First-principles data

crystal; system; functional; remark; result
β-Si3N4(0001) with 6.0 NH2 and 6.0 NH per nm²; "etch step (*N)2SiF2 + FNO(g) → (*N)SiF3 + *N(NO) (FNO breaking the Si-N back bond; once the site has reacted with 1 HF; the site also has a dative bond to *NH2), 1.50 nm² cell"; transition-state theory on HSE06-D3(BJ)//r²SCAN+rVV10; "r2SCAN+rVV10 missed its lab check on barriers; a lower path may exist"; "log10 of the rate per empty site in s⁻¹ for gas-phase reactant at 1 Torr crossing the barrier at 25 °C -6.3; log10 of the rate per empty site in s⁻¹ for gas-phase reactant at 1 Torr crossing the barrier at 250 °C -3.7; log10 of the rate per empty site in s⁻¹ for gas-phase reactant at 1 Torr crossing the barrier at 600 °C -2.1; lg(k/s⁻¹) at 25 °C, reactant already adsorbed -0.3; lg(k/s⁻¹) at 250 °C, reactant already adsorbed 4.2; lg(k/s⁻¹) at 600 °C, reactant already adsorbed 6.7"
clean GaAs(001) β2(2×4); reaction PH3(g) → PH2* + H* (dissociative adsorption) at the two atoms of one dimer (bare As and bare As), top-dimer site, 2.55 nm² simulation cell; transition-state theory on HSE06-D3(BJ)//r²SCAN+rVV10; r2SCAN+rVV10 missed its lab check on barriers; "base-10 logarithm of the per-site rate (s⁻¹, per free site) of barrier crossing from the gas at 1 Torr and 400 °C -3.4; base-10 logarithm of the per-site rate (s⁻¹, per free site) of barrier crossing from the gas at 1 Torr and 550 °C -2.3; base-10 logarithm of the per-site rate (s⁻¹, per free site) of barrier crossing from the gas at 1 Torr and 700 °C -1.5; common logarithm of the rate constant in s⁻¹ for the adsorbed reactant to cross the barrier at 400 °C 0.4; common logarithm of the rate constant in s⁻¹ for the adsorbed reactant to cross the barrier at 550 °C 2.6; common logarithm of the rate constant in s⁻¹ for the adsorbed reactant to cross the barrier at 700 °C 4.1"
α-quartz SiO2(0001) with 9.7 geminal silanols per nm²; etch step (*O)2Si(OH)2 + HF(g) → (*O)SiF(OH)2 + *OH (HF breaking the Si-O back bond), 1.44 nm² cell; transition-state theory on rev-vdW-DF2//r²SCAN+rVV10; r2SCAN+rVV10 missed its lab check on barriers; "log10 of the rate per empty site in s⁻¹ for gas-phase reactant at 1 Torr crossing the barrier at 25 °C -15.6; log10 of the rate per empty site in s⁻¹ for gas-phase reactant at 1 Torr crossing the barrier at 250 °C -7.9; log10 of the rate per empty site in s⁻¹ for gas-phase reactant at 1 Torr crossing the barrier at 600 °C -3.7; lg(k/s⁻¹) at 25 °C, reactant already adsorbed -13.8; lg(k/s⁻¹) at 250 °C, reactant already adsorbed -2.5; lg(k/s⁻¹) at 600 °C, reactant already adsorbed 3.6"
bare anatase TiO2(101); "etch step *TiF2 + HF(g) → *TiF2-F + H (on 1 O) (HF splitting its H-F bond; once the site has reacted with 2 HF), 1.16 nm² cell"; transition-state theory on HSE06-D3(BJ)//r²SCAN+rVV10; "not checked against measurements; a lower path may exist"; "log10 of the rate per empty site in s⁻¹ for gas-phase reactant at 1 Torr crossing the barrier at 25 °C 3.6; log10 of the rate per empty site in s⁻¹ for gas-phase reactant at 1 Torr crossing the barrier at 250 °C 3.0; log10 of the rate per empty site in s⁻¹ for gas-phase reactant at 1 Torr crossing the barrier at 600 °C 2.8; lg(k/s⁻¹) at 25 °C, reactant already adsorbed 4.2; lg(k/s⁻¹) at 250 °C, reactant already adsorbed 7.7; lg(k/s⁻¹) at 600 °C, reactant already adsorbed 9.6"
Si(110) with one H bonded to every outermost Si atom; "etch step (*Si)(*SiH)SiF2 + H2O(g) → (*Si)SiF2(OH) + *SiH2 (H2O breaking the Si-Si chain bond; once the site has reacted with 1 HF), periodic surface cell, 1.25 nm² in area"; transition-state theory on ωB97M-V//r²SCAN+rVV10 with a CCSD(T) cluster correction; r2SCAN+rVV10 missed its lab check on barriers; "log10 of the rate per empty site in s⁻¹ for gas-phase reactant at 1 Torr crossing the barrier at 25 °C -19.8; log10 of the rate per empty site in s⁻¹ for gas-phase reactant at 1 Torr crossing the barrier at 250 °C -10.5; log10 of the rate per empty site in s⁻¹ for gas-phase reactant at 1 Torr crossing the barrier at 600 °C -5.4; lg(k/s⁻¹) at 25 °C, reactant already adsorbed -13.3; lg(k/s⁻¹) at 250 °C, reactant already adsorbed -3.0"
Pt(111), with a quarter layer of O in fcc hollows (2×2); etch step HF(g) → F (on 1 Pt) + H (on 1 O) (HF splitting its H-F bond, starting over Pt and O), 1.07 nm² cell; transition-state theory on r²SCAN+rVV10; "not checked against measurements; its electronic state is in doubt"; "log10 of the rate per empty site in s⁻¹ for gas-phase reactant at 1 Torr crossing the barrier at 25 °C 2.4; log10 of the rate per empty site in s⁻¹ for gas-phase reactant at 1 Torr crossing the barrier at 250 °C 2.6; log10 of the rate per empty site in s⁻¹ for gas-phase reactant at 1 Torr crossing the barrier at 600 °C 2.7; lg(k/s⁻¹) at 25 °C, reactant already adsorbed 6.6; lg(k/s⁻¹) at 250 °C, reactant already adsorbed 8.8; lg(k/s⁻¹) at 600 °C, reactant already adsorbed 9.9"
(0001)-oriented 4H-SiC in which every outermost silicon atom carries one fluorine atom; etch step (*C)3SiF + H(g) → (*C)2SiHF + *C• (H• breaking the Si-C back bond, from the Si side), simulation box with 0.98 nm² in-plane area; transition-state theory on r²SCAN+rVV10; "this method missed its lab check on barriers; a higher saddle may lie on the way; a lower path may exist; on the hexagonally stacked one of this polytype's two terraces; semilocal DFT tends to lower or remove radicals' barriers"; "log10 reaction rate (s⁻¹ per free site, from gas, 1 Torr, 25 °C) -11.9; log10 reaction rate (s⁻¹ per free site, from gas, 1 Torr, 250 °C) -4.7; log10 reaction rate (s⁻¹ per free site, from gas, 1 Torr, 600 °C) -0.9"
F-terminated bixbyite In2O3(111) (3.4 F nm⁻²); ligand transfer F* + SiHCl(CH3)2 → H* + SiFCl(CH3)2, which hands H to a top In atom (originally bonded to 3 O and 3 F), periodic surface cell, 1.78 nm² in area; transition-state theory on r²SCAN+rVV10; this method missed its lab check on barriers; "log10 of the rate per empty site in s⁻¹ for gas-phase reactant at 1 Torr crossing the barrier at 150 °C -5.0; log10 of the rate per empty site in s⁻¹ for gas-phase reactant at 1 Torr crossing the barrier at 250 °C -4.0; log10 of the rate per empty site in s⁻¹ for gas-phase reactant at 1 Torr crossing the barrier at 350 °C -3.2; lg(k/s⁻¹) at 150 °C, reactant already adsorbed 1.6; lg(k/s⁻¹) at 250 °C, reactant already adsorbed 3.7; lg(k/s⁻¹) at 350 °C, reactant already adsorbed 5.1"
clean Si0.75Ge0.25(001)-2×1, strained to the lattice of Si (−1.0%); "reaction SiH3CH3(g) → SiH2CH3* + H* (dissociative adsorption; SiH2CH3 goes to the Ge atom and H to the Si atom) at the two atoms of one dimer (bare Si and bare Ge), 2.36 nm² cell"; transition-state theory on r²SCAN+rVV10; "this method missed its lab check on barriers; one random arrangement of the alloy"; "base-10 logarithm of the per-site rate (s⁻¹, per free site) of barrier crossing from the gas at 1 Torr and 400 °C 3.0; base-10 logarithm of the per-site rate (s⁻¹, per free site) of barrier crossing from the gas at 1 Torr and 600 °C 2.8; base-10 logarithm of the per-site rate (s⁻¹, per free site) of barrier crossing from the gas at 1 Torr and 800 °C 2.8; base-10 logarithm of the per-site rate (s⁻¹, per free site) of barrier crossing from the gas at 1 Torr and 1000 °C 2.8; common logarithm of the rate constant in s⁻¹ for the adsorbed reactant to cross the barrier at 400 °C 9.1; common logarithm of the rate constant in s⁻¹ for the adsorbed reactant to cross the barrier at 600 °C 9.9"
clean Si(001)-2×1; "reaction SiH2Cl2(g) → SiHCl2* + H* (dissociative adsorption; SiHCl2 goes to the Ge atom and H to the Si atom) at the two atoms of one dimer (bare Si and bare Ge), 2.36 nm² cell"; transition-state theory on r²SCAN+rVV10; this method missed its lab check on barriers; "base-10 logarithm of the per-site rate (s⁻¹, per free site) of barrier crossing from the gas at 1 Torr and 400 °C 2.0; base-10 logarithm of the per-site rate (s⁻¹, per free site) of barrier crossing from the gas at 1 Torr and 600 °C 1.8; base-10 logarithm of the per-site rate (s⁻¹, per free site) of barrier crossing from the gas at 1 Torr and 800 °C 1.8; base-10 logarithm of the per-site rate (s⁻¹, per free site) of barrier crossing from the gas at 1 Torr and 1000 °C 1.8; common logarithm of the rate constant in s⁻¹ for the adsorbed reactant to cross the barrier at 400 °C 9.5; common logarithm of the rate constant in s⁻¹ for the adsorbed reactant to cross the barrier at 600 °C 10.0"
clean (010) surface of orthorhombic NiSi (Pnma setting with b < a and b < c); etch step CF4(g) → CF3 (on 1 Ni) + F (on 1 Si) (CF4 breaking its C-F bond), periodic surface cell, 1.13 nm² in area; transition-state theory on RPBE//r²SCAN+rVV10; "not checked against measurements; the surface is metastable, as it has a lower form"; "log10 of the rate per empty site in s⁻¹ for gas-phase reactant at 1 Torr crossing the barrier at 25 °C -21.5; log10 of the rate per empty site in s⁻¹ for gas-phase reactant at 1 Torr crossing the barrier at 250 °C -10.9; log10 of the rate per empty site in s⁻¹ for gas-phase reactant at 1 Torr crossing the barrier at 600 °C -5.1"
LaF3(0001) facet; "ligand transfer F* + SiCl4 → Cl* + SiFCl3, which hands Cl to a top La atom (originally bonded to 9 F; already with 1 Cl in place of as many F), periodic surface cell, 1.33 nm² in area"; transition-state theory on ωB97M-V//r²SCAN+rVV10; "r2SCAN+rVV10 missed its lab check on barriers; other bonds change too; the barrier may be largely the molecule's release from another site"; "log10 of the rate per empty site in s⁻¹ for gas-phase reactant at 1 Torr crossing the barrier at 150 °C 3.6; log10 of the rate per empty site in s⁻¹ for gas-phase reactant at 1 Torr crossing the barrier at 250 °C 3.1; log10 of the rate per empty site in s⁻¹ for gas-phase reactant at 1 Torr crossing the barrier at 350 °C 2.8; lg(k/s⁻¹) at 150 °C, reactant already adsorbed 7.4; lg(k/s⁻¹) at 250 °C, reactant already adsorbed 8.3; lg(k/s⁻¹) at 350 °C, reactant already adsorbed 8.9"
bromine-terminated germanium (111) with one Ge-Br bond per top-layer atom; etch step (*Ge)3GeBr + HBr(g) → (*Ge)2GeBr2 + *GeH (HBr breaking the Ge-Ge back bond), simulation box with 1.25 nm² in-plane area; transition-state theory on r²SCAN+rVV10; this method missed its lab check on barriers; "log10 reaction rate (s⁻¹ per free site, from gas, 1 Torr, 25 °C) -51.0; log10 reaction rate (s⁻¹ per free site, from gas, 1 Torr, 250 °C) -28.1; log10 reaction rate (s⁻¹ per free site, from gas, 1 Torr, 600 °C) -15.7; log10 of the rate constant in s⁻¹ for passage from the adsorbed state through the TS at 25 °C -45.1; log10 of the rate constant in s⁻¹ for passage from the adsorbed state through the TS at 250 °C -21.0"
(0001) surface of Al0.25Ga0.75N, hydrogen-terminated away from the reaction site; "reaction NH3(g) + CH3* → NH2* + CH4(g) (exchange with a surface group; the molecule's H atom bonds to the surface group's C atom, and the rest of the molecule stays on the surface) at a surface Ga atom, θ_H = 0.75 ML, neighbouring Ga site occupied by H, cell area 1.04 nm²"; transition-state theory on ωB97M-V//r²SCAN+rVV10; "not checked against measurements; one random arrangement of the alloy"; "base-10 logarithm of the per-site rate (s⁻¹, per free site) of barrier crossing from the gas at 1 Torr and 700 °C 3.7; base-10 logarithm of the per-site rate (s⁻¹, per free site) of barrier crossing from the gas at 1 Torr and 900 °C 3.4; base-10 logarithm of the per-site rate (s⁻¹, per free site) of barrier crossing from the gas at 1 Torr and 1100 °C 3.3; common logarithm of the rate constant in s⁻¹ for the adsorbed reactant to cross the barrier at 700 °C 4.7; common logarithm of the rate constant in s⁻¹ for the adsorbed reactant to cross the barrier at 900 °C 6.2; common logarithm of the rate constant in s⁻¹ for the adsorbed reactant to cross the barrier at 1100 °C 7.2"
unmodified (-111) face of monoclinic-phase HfO2; "etch step *Hf + *OH + HCl(g) → *Hf-Cl + H2O(g) (HCl turning OH into H2O; once the site has reacted with 1 HCl), periodic surface cell, 1.31 nm² in area"; transition-state theory on HSE06-D3(BJ)//r²SCAN+rVV10; "not checked against measurements; a barrierless path may exist; the products lie above the transition state"; "log10 of the rate per empty site in s⁻¹ for gas-phase reactant at 1 Torr crossing the barrier at 600 °C 4.7; lg(k/s⁻¹) at 25 °C, reactant already adsorbed 10.2; lg(k/s⁻¹) at 250 °C, reactant already adsorbed 11.1; lg(k/s⁻¹) at 600 °C, reactant already adsorbed 11.6"
five-coordinate site of α-AlF3(01-12); ligand transfer F* + GeCl4 → Cl* + GeFCl3, which hands Cl to a top Al atom (originally bonded to 5 F), periodic surface cell, 1.92 nm² in area; transition-state theory on ωB97M-V//r²SCAN+rVV10; "r2SCAN+rVV10 missed its lab check on barriers; a lower path may exist; the products lie above the transition state"; "log10 of the rate per empty site in s⁻¹ for gas-phase reactant at 1 Torr crossing the barrier at 150 °C 1.8; log10 of the rate per empty site in s⁻¹ for gas-phase reactant at 1 Torr crossing the barrier at 250 °C 1.5; log10 of the rate per empty site in s⁻¹ for gas-phase reactant at 1 Torr crossing the barrier at 350 °C 1.3; lg(k/s⁻¹) at 150 °C, reactant already adsorbed 5.8; lg(k/s⁻¹) at 250 °C, reactant already adsorbed 7.0; lg(k/s⁻¹) at 350 °C, reactant already adsorbed 7.8"
AlN(10-10) with coadsorbed OH (one on each surface Al) and H (one on each surface N); etch step *Al + *OH + HBr(g) → *Al-Br + H2O(g) (HBr turning OH into H2O), simulation box with 0.93 nm² in-plane area; transition-state theory on r²SCAN+rVV10; "not checked against measurements; a barrierless path may exist; a higher saddle may lie on the way; the saddle covers only a later part of the step; the surface is metastable, as it has a lower form"; "log10 reaction rate (s⁻¹ per free site, from gas, 1 Torr, 25 °C) 0.9; log10 reaction rate (s⁻¹ per free site, from gas, 1 Torr, 250 °C) 1.3; log10 reaction rate (s⁻¹ per free site, from gas, 1 Torr, 600 °C) 1.5; log10(k/s⁻¹) for barrier crossing from the start of the reaction path at 25 °C -1.8; log10(k/s⁻¹) for barrier crossing from the start of the reaction path at 250 °C 4.5; log10(k/s⁻¹) for barrier crossing from the start of the reaction path at 600 °C 7.8"
fluorinated (10-10)-oriented wurtzite ZnO, fluorine areal density 11.9×10¹⁴ cm⁻²; ligand transfer F* + SOCl2 → Cl* + SOFCl, which hands Cl to a top Zn atom (originally bonded to 4 F and 1 O), periodic surface cell, 1.34 nm² in area; transition-state theory on HSE06-D3(BJ)//r²SCAN+rVV10; "r2SCAN+rVV10 missed its lab check on barriers; the products lie above the transition state; the surface is metastable, as it has a lower form"; "log10 of the rate per empty site in s⁻¹ for gas-phase reactant at 1 Torr crossing the barrier at 150 °C -4.9; log10 of the rate per empty site in s⁻¹ for gas-phase reactant at 1 Torr crossing the barrier at 250 °C -3.9; log10 of the rate per empty site in s⁻¹ for gas-phase reactant at 1 Torr crossing the barrier at 350 °C -3.2; lg(k/s⁻¹) at 150 °C, reactant already adsorbed 2.3; lg(k/s⁻¹) at 250 °C, reactant already adsorbed 4.2; lg(k/s⁻¹) at 350 °C, reactant already adsorbed 5.5"
clean Si(001)-2×1; "reaction AsH3(g) → AsH2* + H* (dissociative adsorption; AsH2 goes to the Si atom and H to the P atom) at the two atoms of one dimer (bare Si and bare P), 2.36 nm² cell"; transition-state theory on r²SCAN+rVV10; this method missed its lab check on barriers; "base-10 logarithm of the per-site rate (s⁻¹, per free site) of barrier crossing from the gas at 1 Torr and 400 °C 2.3; base-10 logarithm of the per-site rate (s⁻¹, per free site) of barrier crossing from the gas at 1 Torr and 600 °C 2.5; base-10 logarithm of the per-site rate (s⁻¹, per free site) of barrier crossing from the gas at 1 Torr and 800 °C 2.6; base-10 logarithm of the per-site rate (s⁻¹, per free site) of barrier crossing from the gas at 1 Torr and 1000 °C 2.7"